Computed values

- cubic Cs2ZrI6 (cesium zirconium iodide) [Fm-3m], +0.8% equibiaxial strain in (001): LDA volume 40.2 Å³ per atom
- Mn2Au3Ni3 [P-4m2]: MACE-MPA-0 (machine-learned potential) volume 14.4 Å³ per atom
- orthorhombic AlAuH4 [Cmmm]: r2SCAN+rVV10 volume 10.8 Å³ per atom
- BaPbSn2O6 [P4/mmm], -1% uniaxial strain along [110]: SevenNet-l3i5 (machine-learned potential) volume 14.3 Å³ per atom